According to r²SCAN, HfCo4B4 (No. 86) has an electronic density of states at the Fermi level N(EF) of 0.21 per eV per atom.
According to r²SCAN, MnRh2Al8 (No. 71) has an electronic density of states at the Fermi level N(EF) of 0.20 per eV per atom.
According to r²SCAN, NbCoAl (Amm2) has an electronic density of states at the Fermi level N(EF) of 0.78 per eV per atom.
At the r²SCAN level, MnNiPd14 (No. 123) shows an electronic density of states at the Fermi level N(EF) of 1.05 per eV per atom.
At the r²SCAN level, Ca2ScZrAs4 (No. 10) shows an electronic density of states at the Fermi level N(EF) of 0.29 per eV per atom.
At the r²SCAN level, V11Ru (No. 71) shows an electronic density of states at the Fermi level N(EF) of 1.27 per eV per atom.
At the r²SCAN level, HfNiPdIn (No. 216) shows an electronic density of states at the Fermi level N(EF) of 0.61 per eV per atom.
At the r²SCAN level, Hf2WNi (No. 123) shows an electronic density of states at the Fermi level N(EF) of 0.78 per eV per atom.
At the r²SCAN level, YCu4Au (No. 216) shows an electronic density of states at the Fermi level N(EF) of 0.55 per eV per atom.
At the r²SCAN level, ZrTi2Pd9 (P4/mmm) shows an electronic density of states at the Fermi level N(EF) of 0.30 per eV per atom.
According to r²SCAN, Ti5Nb5P6 (No. 38) has an electronic density of states at the Fermi level N(EF) of 0.59 per eV per atom.
At the r²SCAN level, MoPd4Pt4 (No. 139) shows an electronic density of states at the Fermi level N(EF) of 1.05 per eV per atom.